Q: What does rev-vdW-DF2 give for Na3LiPt4As4S8 (P1) (remark: with spin-orbit coupling)?
A: The energy above competing phases is 52 meV/atom.

Task: estimate the r²SCAN result for Th2SnO5 (P2_1/m).
Answer: energy above competing phases 39 meV/atom

Task: estimate the r²SCAN result for Cu2ReO5 (P-1).
Answer: energy above competing phases 69 meV/atom and states at Fermi level 0.21 per eV per atom

Q: What does r²SCAN+rVV10 give for MgIn2Se2S2 (Imma)?
A: The energy above competing phases is 33 meV/atom and the cohesive energy is 3.62 eV/atom.

Task: estimate the r²SCAN result for Cs2SrTaO4F (Cmcm).
Answer: energy above competing phases -15 meV/atom

Q: What does r²SCAN give for YBiO (P4/nmm) (remark: with spin-orbit coupling)?
A: The energy above competing phases is 134 meV/atom.

Q: What does r²SCAN give for NiCu2AgAuAl2 (P4/nmm) (remark: with spin-orbit coupling)?
A: The energy above competing phases is 41 meV/atom.

Task: estimate the HSE result for KLiO (Cmce).
Answer: energy above competing phases 7 meV/atom

Task: estimate the r²SCAN result for Ag2Te3O8 (P-1).
Answer: energy above competing phases 48 meV/atom

Task: estimate the r²SCANh result for Cu5GaSi2Se8 (P1).
Answer: energy above competing phases 34 meV/atom

Q: What does r²SCAN give for CsTi2W5Si14N28 (Pm)?
A: The energy above competing phases is 59 meV/atom and the cohesive energy is 6.12 eV/atom.

Task: estimate the r²SCAN+rVV10 result for CsHfReN4 (P6_3).
Answer: energy above competing phases 81 meV/atom